Q: What does HSE06 (relaxed in HSE06) give for a single O$_2$ molecule in an interstitial position in low-density (5.53 g/cm³) amorphous InGaZnO$_4$ (remark: a learned potential made the glass; not checked against measurements, and a related check on crystals missed)?
A: The standard deviation over sites beside voids of the effective correlation energy U is 0.41 eV.

Task: estimate the r2SCAN ΔSCF on r2SCAN+rVV10 geometries result for an O atom (in C6H17HfN2O; bonded to H and Hf; accepting an H bond from O) of the adsorbed product of the step O-Hf(NEtMe)3* + H2O → O-Hf(NEtMe)2(OH)* + HNEtMe (earlier: Hf(NEtMe)4 binds at O-H and loses NEtMe as HNEtMe) on SiO$_2$(101) (α-cristobalite, single SiOH: 4.9 nm⁻²) (coverage 0.61 per nm²) (remark: not checked against measurements; the product may have lower forms).
Answer: O 1s XPS peak shift in binding energy, referenced to O with 2 bonded H neighbours in H$_2$O vapour -2.78 eV, initial-state O 1s chemical shift referenced to O bonded to 2 H atoms in the free H$_2$O molecule -0.12 eV and final-state relaxation contribution to the O 1s chemical shift from oxygen bonded to 2 hydrogen atoms in the free H$_2$O molecule -2.66 eV